* Ba2CaF6 in Immm, (110) surface, ending in F over 2 F, from the bulk band edges: HSE06 VBM depth below vacuum 8.78 eV
* C20H26CoF8N4O10 in P-1, (110) surface, ending in H (out of C2OH) over C (out of C2OH), 2 H (out of FH2), HN (out of H2N), CH (out of COH), C, OH (out of OFH), CN, half a plane of H and CF, from the bulk band edges: r2SCAN+rVV10 VBM depth below vacuum 3.97 eV